{"formula": "AlTi4N3", "sg": "P63/mmc, #194", "xc": "PET-MAD, harmonic, on a structure that the potential relaxed and DFT didn't", "remark": "without LO-TO splitting", "top zone-centre optical mode [1/cm]": 594, "lab value": "highest zone-centre phonon = 596 cm⁻¹ (highest Raman-active mode, E1g, Raman spectroscopy)"}